First-principles data

The reaction O-H* + HfCl4 → O-HfCl3* + HCl at a full inhibitor layer of phenylphosphonic acid (bound by PhPO3H2 + OH* → PC6H5O3* + H* + H2O; 3.3 per nm²), less one molecule per cell, on a-HfO2 (6.7 OH/nm²) (surface cell area 1.19 nm², p = 10 Pa) was studied in transition-state theory on optB88-vdW//r²SCAN+rVV10 (remark: not checked against measurements; from a constrained structure, not a true saddle; one patch of a glass that a learned potential made; the true top may be higher; with estimated vibrations), where its log10 of the rate constant from the adsorbed state in s⁻¹ at 250 °C equals 2.3. Within transition-state theory on optB88-vdW//r²SCAN+rVV10, the reaction Ru(PhEt)(Et-chd) → Ru(PhEt)* + Et-chd (Ru(PhEt)(Et-chd) = (1-ethyl-1,4-cyclohexadiene)(ethylbenzene)ruthenium) at a full inhibitor layer of butylphosphonic acid (bound by BuPO3H2 + OH* → PC4H10O3* + H2O; 0.7 per nm²) on methylated a-SiO2 (SiOCH model) with 2.8 Si-CH3 and 1.4 OH per nm² (surface cell area 1.45 nm², p = 10 Pa) (remark: not checked against measurements; no saddle was found; one patch of a glass that a learned potential made; the products lie above the transition state; the slab may have a lower form; with estimated vibrations) is found to have a log10 of the net turnover frequency in s⁻¹ at 150 °C, neglecting competing reactions of -33.0, a log10 of the net turnover frequency in s⁻¹ at 250 °C, neglecting competing reactions of -25.9 and a log10 of the net turnover frequency in s⁻¹ at 350 °C, neglecting competing reactions of -21.0. Within transition-state theory on optB88-vdW//r²SCAN+rVV10, TiI4 adsorbed on a full inhibitor layer of butanethiol (bound by BuSH → C4H9S* + ½ H2; 5.6 per nm²), less one molecule per cell, on clean TiN (100) facet (cell footprint 1.78 nm²) (remark: not checked against measurements; the reference layer relaxed to a lower form; with estimated vibrations) is found to have a log10 k_des (k_des in s⁻¹) for desorption of the intact molecule at 250 °C of 11.7 and a log10 k_des (k_des in s⁻¹) for desorption of the intact molecule at 400 °C of 13.0. The reaction Si(nPr)(OMe)3 → Si(nPr)(OMe)2* + OMe* (Si(nPr)(OMe)3 = trimethoxy(propyl)silane) on bare Co(0001) (1.47 nm² cell) was studied in r²SCAN+rVV10, where its dTS(Si–O) of the bond cleaved in the reaction equals 2.23 Å and its lower limit of the transition-state imaginary frequency equals 133 cm^-1. The reaction HfCp(NMe2)3 → Hf(NMe2)3* + C5H5* (HfCp(NMe2)3 = (cyclopentadienyl)tris(dimethylamido)hafnium) on clean NiAl (110) facet (cell footprint 0.92 nm²) was studied in r²SCAN+rVV10 (remark: crowded by its periodic images), where its Hf-C interatomic distance at the TS geometry (min. of 5 bonds broken in the reaction) equals 3.15 Å, its longest hafnium–carbon distance in the transition state among the 5 such bonds broken in the reaction equals 4.82 Å and its lower limit of the transition-state imaginary frequency equals 26 cm^-1. Bis(ethylcyclopentadienyl)ruthenium adsorbed on a full inhibitor layer of butanethiol (bound by BuSH → C4H9S* + ½ H2; 6.1 per nm²), less one molecule per cell, on clean (110) facet of W (surface cell area 1.48 nm², p = 10 Pa) was studied in transition-state theory on r²SCAN+rVV10 (remark: not checked against measurements; the reference layer relaxed to a lower form; with estimated vibrations), where its log10 of the equilibrium site occupancy (fraction of sites) by the intact molecule at 250 °C, neglecting reactions equals -9.5. Bis(cyclopentadienyl)cobalt adsorbed on a full inhibitor layer of acetylacetone (enol) (bound by Hacac → C5H7O2* + ½ H2; 2.5 per nm²), less one molecule per cell, on clean (0001) facet of Ru (surface cell area 1.57 nm², p = 10 Pa) was studied in transition-state theory on rev-vdW-DF2//r²SCAN+rVV10 (remark: not checked against measurements; with estimated vibrations), where its log10 of the equilibrium site occupancy (fraction of sites) by the intact molecule at 250 °C, neglecting reactions equals -2.8. The reaction Ru(tmm)(CO)3 → Ru(tmm)(CO)2* + CO (Ru(tmm)(CO)3 = tricarbonyl(trimethylenemethane)ruthenium) at a full inhibitor layer of butylphosphonic acid (bound by BuPO3H2 + OH* → PC4H10O3* + H2O; 3.4 per nm²), less one molecule per cell, on amorphous MoO3 with an OH density of 4.1 nm⁻², as a model of native Mo oxide (cell footprint 1.46 nm²) was studied in optB88-vdW//r²SCAN+rVV10 (remark: not checked against measurements; one patch of a glass that a learned potential made; the reference layer relaxed to a lower form), where its reaction energy from the separated reactants to the adsorbed products equals 1.06 eV. The reaction Ru(EtCp)* + H2 → RuH* + EtCpH on amorphous Si3N4 with 4.3 NH2 and 4.3 NH per nm², carrying the product of N-H* + Ru(EtCp)(NC4H4) → N-Ru(EtCp)* + pyrrole (cell footprint 1.16 nm²) was studied in ωB97M-V//r²SCAN+rVV10 (remark: not checked against measurements; a lower path may exist; its edge-sharing tetrahedra may be unusually reactive; one patch of a glass that a learned potential made; the precursor's own reaction is doubtful; the saddle covers only part of the step; the slab has a lower form), where its reaction barrier from the adsorbed state equals 0.96 eV and its apparent barrier (transition state vs. separated reactants) equals 0.84 eV. Within transition-state theory on r²SCAN+rVV10, tricarbonyl(1,3-cyclohexadiene)ruthenium adsorbed on a full inhibitor layer of acetic acid (bound by AcOH → C2H3O2* + ½ H2; 6.7 per nm²), less one molecule per cell, on clean (111) facet of Cu (cell footprint 1.48 nm²) (remark: not checked against measurements; with estimated vibrations) is found to have a kB T² d ln k_des/dT for molecular desorption at 250 °C of 0.57 eV, a log10 of the prefactor of molecular desorption in s⁻¹ at 250 °C of 18.1, a log10 k_des (k_des in s⁻¹) for desorption of the intact molecule at 150 °C of 11.3 and a log10 k_des (k_des in s⁻¹) for desorption of the intact molecule at 250 °C of 12.6. Within rev-vdW-DF2//r²SCAN+rVV10, the reaction C5H7O2* + H2O → Hacac + OH* at a full inhibitor layer of acetylacetone (enol) (bound by Hacac + OH* → C5H7O2* + H2O; 3.6 per nm²) on a-Al2O3 (7.2 OH/nm²) (cell footprint 1.11 nm²) (remark: r2SCAN+rVV10 missed its lab check on layers' densities and losses; one patch of a glass that a learned potential made; the slab has a lower form) is found to have an overall energy change of reaction from isolated reactants to isolated products of 0.14 eV. Within transition-state theory on rev-vdW-DF2//r²SCAN+rVV10, HfCl4 adsorbed on a full inhibitor layer of butanal (bound by butanal → C4H7O* + ½ H2; 5.4 per nm²), less one molecule per cell, on clean (111) facet of Pt (cell footprint 1.67 nm²) (remark: not checked against measurements; the reference layer relaxed to a lower form; with estimated vibrations) is found to have a kB T² d ln k_des/dT for molecular desorption at 250 °C of 0.75 eV, a log10 k_des (k_des in s⁻¹) for desorption of the intact molecule at 150 °C of 8.2, a log10 k_des (k_des in s⁻¹) for desorption of the intact molecule at 250 °C of 9.9 and a log10 k_des (k_des in s⁻¹) for desorption of the intact molecule at 350 °C of 11.1. The reaction O-H* + Ru(C6H6)(chd) → O-Ru(chd)(C6H6·H)* (Ru(C6H6)(chd) = (benzene)(1,3-cyclohexadiene)ruthenium) on hydroxylated ZrO2(-111) in the monoclinic phase, with 4.5 bridging OH/nm² (cell footprint 1.33 nm²) was studied in ωB97M-V//r²SCAN+rVV10 (remark: r2SCAN+rVV10 missed its lab check on barriers; a higher saddle may lie on the way; a lower path may exist), where its reaction barrier from the adsorbed state equals 2.77 eV and its apparent barrier (transition state vs. separated reactants) equals 1.66 eV. An inhibitor layer of 1-hexene (bound by BuCHCH2 → BuCHCH2*) on bare Mo(110) (1.54 nm² cell, 0.7 molecules per nm²) was studied in r²SCAN+rVV10 (remark: another form of the layer is likelier), where its fraction of surface area covered by the molecules' vdW spheres equals 0.25, its largest pinhole diameter equals 8.4 Å and its mean top-atom height of the adsorbed molecules above the surface equals 5.0 Å. Within transition-state theory on HSE06-D3(BJ)//r²SCAN+rVV10, MoCl5 adsorbed on a full inhibitor layer of acetylacetone (enol) (bound by Hacac + OH* → C5H7O2* + H2O; 3.1 per nm²) on a-Ta2O5 (4.7 OH/nm²) (cell footprint 1.27 nm²) (remark: not checked against measurements; one patch of a glass that a learned potential made; the slab has a lower form; with estimated vibrations) is found to have a log10 k_des (k_des in s⁻¹) for desorption of the intact molecule at 550 °C of 11.4. (cyclopentadienyl)tris(dimethylamido)hafnium adsorbed on clean NiSi(010) (Pnma setting, b the shortest axis) (cell footprint 1.13 nm²) was studied in RPBE//r²SCAN+rVV10 (remark: not checked against measurements; the slab has a lower form), where its E_ads of the molecule (negative = bound) equals 0.88 eV. A full inhibitor layer of (dimethylamino)trimethylsilane (bound by SiMe3(NMe2) → SiC5H14N* + ½ H2) on clean (111) facet of Rh (surface cell area 0.99 nm², 2.0 molecules nm⁻²) was studied in optB88-vdW//r²SCAN+rVV10 (remark: r2SCAN+rVV10 missed its lab check on layers' densities and losses; its electronic state is in doubt), where its average reaction energy per molecule equals -0.70 eV. Within HSE06-D3(BJ)//r²SCAN+rVV10, the reaction Si-H* + Ru(dmbd)(CO)3 → Si-Ru(CO)3(dmbd·H)* (Ru(dmbd)(CO)3 = tricarbonyl(2,3-dimethylbutadiene)ruthenium) on (2×1)-reconstructed Si0.5Ge0.5(100) with each dimer atom capped by one H (cell footprint 1.22 nm²) (remark: not checked against measurements; one random arrangement of the alloy) is found to have a reaction energy from the separated reactants to the adsorbed products of -0.59 eV. Within optB88-vdW//r²SCAN+rVV10, aniline adsorbed on θ-phase TaN(0001) capped by one monolayer of NH in the next N positions (cell footprint 0.89 nm²) (remark: not checked against measurements; a structure isn't fully relaxed; its electronic state is in doubt) is found to have an E_ads of the molecule (negative = bound) of -0.66 eV.